DFT results

- HgCa2O2Cl2 (C2/m): DFT-PBEsol energy of formation -2.10 eV per atom
- CoRhSr2N (P4/mmm): DFT-r2SCAN energy of formation -0.23 eV per atom
- SmB5C (P4mm): SCAN+rVV10 energy of formation -0.34 eV per atom
- Cu5V4O12 (C2/c): DFT (LDA) (remark: doubtful: it includes the strain energy of another functional's geometry) energy of formation -1.86 eV per atom
- InSc2Se4Cl (C2/m): PET-OMat-S (machine-learned potential) energy of formation -1.27 eV per atom
- Nb3Ru3Ge2Si (P31m): rVV10 (remark: doubtful: it includes the strain energy of another functional's geometry) energy of formation -0.37 eV per atom
- C22H24Te4 (P-1): rVV10 energy of formation -0.01 eV per atom
- KSbCl4 (C2/m): rev-vdW-DF2 energy of formation -1.36 eV per atom
- Co2Nb (I4_1/amd): DFT-r2SCAN (remark: doubtful: it includes the strain energy of another functional's geometry) energy of formation 0.00 eV per atom [experiment: Co2Nb (Fd-3m): formation enthalpy = -13.7 kcal/mol (298 K)]
- RnF3 (P2_1/c): r2SCAN+D3(BJ) energy of formation -0.94 eV per atom
- Ti3Hf2N5 (I4/mmm): SevenNet-0 (machine-learned potential) energy of formation -1.79 eV per atom
- Hf2Si (I4/mcm): DFT-HSE06 energy of formation -0.81 eV per atom [experiment: formation enthalpy = -190 kJ/mol (298 K)]